Computed values

Ga₃AlP₄ (P4̄3m), rhodium atom occupying an aluminum lattice site (Rh_Al), atomically ordered alloy
functional: r2SCAN
QTAIM charge of the Rh atom with the defect in the +2 charge state: 0.02 e
QTAIM charge of the Rh atom with the defect in the +1 charge state: 0.03 e

zinc-blende GaSb (F-43m), Rh on Ga's site
functional: r2SCAN+rVV10
QTAIM charge of the Rh atom with the defect in the 0 charge state: -0.49 e
QTAIM charge of the Rh atom with the defect in the -1 charge state: -0.54 e